| compound | system | method | result |
|---|---|---|---|
| first transition state in the aqueous cleavage of the Si-O bond of Si(OH)F2-OSiH3 (a cluster model of SiO2) by water (helped by H2PO4⁻) | 3 further explicit waters, etchant at 1 mol/L, associative path; at this point: Si-O forms | ωB97M-V/SMD//B3LYP-D4 | bond order (Wiberg) of the Si–O linkage to the departing fragment 0.72; IAO-derived charge of the silicon center 2.00 e; IAO-derived partial atomic charge on the O being displaced -1.02 e; Si-O Wiberg bond order (forming bond) 0.24 |
| third transition state in the aqueous cleavage of the Si-O bond of Si(OSi(OH)3)2F-OSi(OH)3 (a cluster model of SiO2) by water | 3 further explicit waters, in pure water, associative path; at this point: H transfer | ωB97M-V/SMD//B3LYP-D4 | bond order (Wiberg) of the Si–O linkage to the departing fragment 0.42; IAO-derived charge of the silicon center 1.93 e; IAO-derived partial atomic charge on the O being displaced -0.92 e |
| second transition state in the aqueous cleavage of the Si-O bond of SiF3-OB(OH)3⁻ (a cluster model of borosilicate glass) by H3PO4 | 3 further explicit waters, etchant at 1 mol/L, associative path; at this point: H transfer | ωB97M-V/SMD//B3LYP-D4 | bond order (Wiberg) of the Si–O linkage to the departing fragment 0.55; IAO-derived charge of the silicon center 2.02 e; IAO-derived partial atomic charge on the O being displaced -0.83 e |
| first transition state in the aqueous cleavage of the Si-O bond of Si(OSi(OH)3)2F-OSi(OH)3 (a cluster model of SiO2) by F⁻ | 3 further explicit waters, etchant at 1 mol/L, associative path; at this point: Si-F forms | ωB97M-V/SMD//B3LYP-D4 | bond order (Wiberg) of the Si–O linkage to the departing fragment 0.70; IAO-derived charge of the silicon center 1.97 e; IAO-derived partial atomic charge on the O being displaced -1.01 e; Si-F Wiberg bond order (forming bond) 0.26 |
| third intermediate in the aqueous cleavage of the Si-O bond of SiF3-OSi(CH3)3 (a cluster model of a silylated oxide or low-k film) by water (helped by H3PO4) | 3 further explicit waters, etchant at 1 mol/L, associative path; at this point: adduct | ωB97M-V/SMD//B3LYP-D4 | bond order (Wiberg) of the Si–O linkage to the departing fragment 0.42; IAO-derived charge of the silicon center 2.03 e; IAO-derived partial atomic charge on the O being displaced -0.82 e |
| second intermediate in the aqueous cleavage of the Si-O bond of Si(OSiH3)2(OH)-OH (a cluster model of SiO2) by HF with H3O⁺ | 3 further explicit waters, etchant at 1 mol/L, its parts already together, associative path; at this point: adduct | ωB97M-V/SMD//B3LYP-D4 | bond order (Wiberg) of the Si–O linkage to the departing fragment 0.74; IAO-derived charge of the silicon center 1.93 e; IAO-derived partial atomic charge on the O being displaced -0.91 e; WBI of the newly formed Si–F bond 0.52 |
| intermediate in the aqueous cleavage of the Si-O bond of Si(OH)2-O in the ring Si(OH)2O(SiH2O)3 (a cluster model of SiO2) by F⁻ | 3 further explicit waters, etchant at 1 mol/L, associative path; at this point: adduct | ωB97M-V/SMD//B3LYP-D4 | bond order (Wiberg) of the Si–O linkage to the departing fragment 0.64; IAO-derived charge of the silicon center 1.90 e; IAO-derived partial atomic charge on the O being displaced -1.02 e; WBI of the newly formed Si–F bond 0.43 |
| the second transition state in the aqueous cleavage of the Si-O bond of Si(OH)3-OGa(OH)2(H2O) (a cluster model of a silicate of Ga) by OH⁻ | 3 further explicit waters, etchant at 1 mol/L, associative path; at this point: Si-O breaks | ωB97M-V/SMD//B3LYP-D4 | bond order (Wiberg) of the Si–O linkage to the departing fragment 0.23; IAO-derived charge of the silicon center 1.89 e; IAO-derived partial atomic charge on the O being displaced -0.87 e |
| second transition state in the aqueous cleavage of the Si-O bond of Si(CH3)3-OSi(OH)3 (a cluster model of a silylated oxide or low-k film) by NH2O⁻ | 3 further explicit waters, etchant at 1 mol/L, associative path; at this point: Si-O breaks | ωB97M-V/SMD//B3LYP-D4 | bond order (Wiberg) of the Si–O linkage to the departing fragment 0.22; IAO-derived charge of the silicon center 1.52 e; IAO-derived partial atomic charge on the O being displaced -1.05 e |
| first transition state in the aqueous cleavage of the Si-O bond of Si(OSiH3)F2-OSiH3 (a cluster model of SiO2) by H2O2 (keeping its O-O bond) | 3 further explicit waters, etchant at 1 mol/L, associative path; at this point: Si-O forms and H transfer | ωB97M-V/SMD//B3LYP-D4 | bond order (Wiberg) of the Si–O linkage to the departing fragment 0.72; IAO-derived charge of the silicon center 1.97 e; IAO-derived partial atomic charge on the O being displaced -1.01 e; Si-O Wiberg bond order (forming bond) 0.36 |
| second transition state in the aqueous cleavage of the Si-O bond of Si(OH)3-OSi(OH)3 (a cluster model of SiO2) by acetic acid | 3 further explicit waters, etchant at 1 mol/L, associative path; at this point: H transfer | ωB97M-V/SMD//B3LYP-D4 | bond order (Wiberg) of the Si–O linkage to the departing fragment 0.45; IAO-derived charge of the silicon center 1.87 e; IAO-derived partial atomic charge on the O being displaced -0.93 e |
| second transition state in the aqueous cleavage of the Si-O bond of Si(OSiH3)F2-OSiH3 (a cluster model of SiO2) by HF with HCl | 3 further explicit waters, etchant at 1 mol/L, its parts already together, associative path; at this point: H transfer | ωB97M-V/SMD//B3LYP-D4 | bond order (Wiberg) of the Si–O linkage to the departing fragment 0.48; IAO-derived charge of the silicon center 2.02 e; IAO-derived partial atomic charge on the O being displaced -0.91 e |